DFT (LDA) run on InAl3P3Sb (R3m), (11-20) surface, 4.1 Å film (remark: doubtful: it includes the strain energy of another functional's geometry) finished: surface formation energy = 0.7 J/m2
DFT-r2SCAN run on K₄RbF₅ (C2/m, monoclinic), (010)-oriented surface, film 7.6 angstroms in thickness finished: surface formation energy = 0.4 J/m2